First-principles data

amorphous InGaZnO4 (cooled at 270 K/ps), Ga atom (bonded to 5 O; 3.86 Å from the defect) at an O vacancy (charge 0; the missing O was bonded to 2 In and 2 Zn; nearest metals Zn at 1.7 Å, In at 1.9 Å, In at 2.1 Å, Zn at 2.6 Å and Zn at 3.2 Å) by LAK on r2SCAN geometries (remark: such values missed their lab check; a learned potential made the glass) -> ⁷¹Ga quadrupole coupling constant (C_Q) -8.2 MHz